{"formula": "Ag2BeSiS4", "sg": "I-4", "xc": "HSE06", "HSE06 Fermi surface complexity factor for electrons": 1, "effective mass m* of electrons along the axis of smallest mass from the HSE06 hybrid functional [m_e]": 0.27, "effective mass m* of electrons along the axis of largest mass from the HSE06 hybrid functional [m_e]": 0.28, "smallest HSE06-calculated vertical energy difference between the electron band and the next band near the CB edge [eV]": 0.12, "assured electron Fermi-surface complexity factor Nv*K* at the HSE06 level": 1, "assured conduction-band density of states effective mass at the HSE06 level [m_e]": 0.26}
{"formula": "HgGa4Sb4Te", "sg": "R3m", "xc": "HSE06", "HSE06 Fermi surface complexity factor for electrons": 0.8, "effective mass m* of electrons along the axis of smallest mass from the HSE06 hybrid functional [m_e]": 0.03, "effective mass m* of electrons along the axis of largest mass from the HSE06 hybrid functional [m_e]": 0.04, "smallest HSE06-calculated vertical energy difference between the electron band and the next band near the CB edge [eV]": 0.20, "assured electron Fermi-surface complexity factor Nv*K* at the HSE06 level": 0.8, "assured conduction-band density of states effective mass at the HSE06 level [m_e]": 0.03}
{"formula": "Sn2IF3", "sg": "C222_1", "xc": "HSE06", "HSE06 Fermi surface complexity factor for electrons": 1.3, "effective mass m* of electrons along the axis of smallest mass from the HSE06 hybrid functional [m_e]": 0.36, "effective mass m* of electrons along the axis of largest mass from the HSE06 hybrid functional [m_e]": 1.79, "smallest HSE06-calculated vertical energy difference between the electron band and the next band near the CB edge [eV]": 0.08, "assured electron Fermi-surface complexity factor Nv*K* at the HSE06 level": 1.3, "assured conduction-band density of states effective mass at the HSE06 level [m_e]": 0.61}
{"formula": "magnesium metagermanate ilmenite", "xc": "HSE06", "HSE06 Fermi surface complexity factor for electrons": 1, "effective mass m* of electrons along the axis of smallest mass from the HSE06 hybrid functional [m_e]": 0.35, "effective mass m* of electrons along the axis of largest mass from the HSE06 hybrid functional [m_e]": 0.40, "assured electron Fermi-surface complexity factor Nv*K* at the HSE06 level": 1, "assured conduction-band density of states effective mass at the HSE06 level [m_e]": 0.36, "minimum direct CB1–CB2 splitting near the CBM (HSE06, up to 5 eV) [eV]": 3.09}
{"formula": "orthorhombic zinc silicon nitride", "sg": "Pna2_1", "xc": "HSE06", "HSE06 Fermi surface complexity factor for electrons": 1, "effective mass m* of electrons along the axis of smallest mass from the HSE06 hybrid functional [m_e]": 0.34, "effective mass m* of electrons along the axis of largest mass from the HSE06 hybrid functional [m_e]": 0.39, "smallest HSE06-calculated vertical energy difference between the electron band and the next band near the CB edge [eV]": 1.9, "assured electron Fermi-surface complexity factor Nv*K* at the HSE06 level": 1, "assured conduction-band density of states effective mass at the HSE06 level [m_e]": 0.35}
{"formula": "BaZnGeSe4", "sg": "Ama2", "xc": "HSE06", "HSE06 Fermi surface complexity factor for electrons": 1, "effective mass m* of electrons along the axis of smallest mass from the HSE06 hybrid functional [m_e]": 0.41, "effective mass m* of electrons along the axis of largest mass from the HSE06 hybrid functional [m_e]": 0.49, "smallest HSE06-calculated vertical energy difference between the electron band and the next band near the CB edge [eV]": 0.80, "assured electron Fermi-surface complexity factor Nv*K* at the HSE06 level": 1, "assured conduction-band density of states effective mass at the HSE06 level [m_e]": 0.43}
{"formula": "PbGa2O4", "sg": "Ama2", "xc": "HSE06", "HSE06 Fermi surface complexity factor for electrons": 2.3, "effective mass m* of electrons along the axis of smallest mass from the HSE06 hybrid functional [m_e]": 0.78, "effective mass m* of electrons along the axis of largest mass from the HSE06 hybrid functional [m_e]": 2.40, "smallest HSE06-calculated vertical energy difference between the electron band and the next band near the CB edge [eV]": 0.58, "assured electron Fermi-surface complexity factor Nv*K* at the HSE06 level": 1, "assured conduction-band density of states effective mass at the HSE06 level [m_e]": 0.85}
{"formula": "Zn2GeS4", "sg": "I-4", "xc": "HSE06", "HSE06 Fermi surface complexity factor for electrons": 1, "effective mass m* of electrons along the axis of smallest mass from the HSE06 hybrid functional [m_e]": 0.26, "effective mass m* of electrons along the axis of largest mass from the HSE06 hybrid functional [m_e]": 0.31, "smallest HSE06-calculated vertical energy difference between the electron band and the next band near the CB edge [eV]": 0.82, "assured electron Fermi-surface complexity factor Nv*K* at the HSE06 level": 0.9, "assured conduction-band density of states effective mass at the HSE06 level [m_e]": 0.26}
{"formula": "Ta2SbO6F", "sg": "Imma", "xc": "HSE06", "HSE06 Fermi surface complexity factor for electrons": 1, "effective mass m* of electrons along the axis of smallest mass from the HSE06 hybrid functional [m_e]": 0.47, "effective mass m* of electrons along the axis of largest mass from the HSE06 hybrid functional [m_e]": 0.76, "smallest HSE06-calculated vertical energy difference between the electron band and the next band near the CB edge [eV]": 0.73, "assured electron Fermi-surface complexity factor Nv*K* at the HSE06 level": 1, "assured conduction-band density of states effective mass at the HSE06 level [m_e]": 0.61}
{"formula": "cubic spinel cadmium indate", "xc": "HSE06", "HSE06 Fermi surface complexity factor for electrons": 1, "effective mass m* of electrons along the axis of smallest mass from the HSE06 hybrid functional [m_e]": 0.23, "effective mass m* of electrons along the axis of largest mass from the HSE06 hybrid functional [m_e]": 0.23, "assured electron Fermi-surface complexity factor Nv*K* at the HSE06 level": 1, "assured conduction-band density of states effective mass at the HSE06 level [m_e]": 0.23, "minimum direct CB1–CB2 splitting near the CBM (HSE06, up to 5 eV) [eV]": 4.25}
{"formula": "BaBi2O4", "sg": "C2/m", "xc": "HSE06", "HSE06 Fermi surface complexity factor for electrons": 3.1, "effective mass m* of electrons along the axis of smallest mass from the HSE06 hybrid functional [m_e]": 0.26, "effective mass m* of electrons along the axis of largest mass from the HSE06 hybrid functional [m_e]": 2.78, "smallest HSE06-calculated vertical energy difference between the electron band and the next band near the CB edge [eV]": 0.43, "assured electron Fermi-surface complexity factor Nv*K* at the HSE06 level": 3.1, "assured conduction-band density of states effective mass at the HSE06 level [m_e]": 1.04}
{"formula": "Ba2YInSe5", "sg": "Cmc2_1", "xc": "HSE06", "HSE06 Fermi surface complexity factor for electrons": 1, "effective mass m* of electrons along the axis of smallest mass from the HSE06 hybrid functional [m_e]": 0.17, "effective mass m* of electrons along the axis of largest mass from the HSE06 hybrid functional [m_e]": 0.50, "smallest HSE06-calculated vertical energy difference between the electron band and the next band near the CB edge [eV]": 0.54, "assured electron Fermi-surface complexity factor Nv*K* at the HSE06 level": 1, "assured conduction-band density of states effective mass at the HSE06 level [m_e]": 0.27}